compound & space group & system & theory & mean Hubbard parameter U from linear-response calculations [eV] & linear-response inter-site V averaged over the ligands [eV] & d-orbital contribution to the valence band maximum from PBEsol+U+V [%] \\
\hline
CaRhF$_{5}$ & C2/c, No. 15 & element: Rh & PBEsol+U+V & 6.09 & 1.86 & 38 \\